First-principles data

| formula | system | functional | remark | segregation energy relative to the film center (negative if favorable) [eV per Gd] |
|---|---|---|---|---|
| Pca2_1 Hf0.5Zr0.5O2 (111) slab in vacuum (6 cation layers) | polar axis c, Hf and Zr in alternate planes, with 1 × (OH⁻ added on the positive face and H⁺ added on the negative face), doped with 2 Gd for Hf and 1 O vacancy per 45 Å² cell, dopants in the outermost cation layer at the polarization's negative face | PBEsol on r²SCAN+rVV10 geometries | the same calculation in r2SCAN+rVV10 missed its lab check; includes a lasting rearrangement of the host; the doped film is only metastable with the dopants in the middle | -0.696 |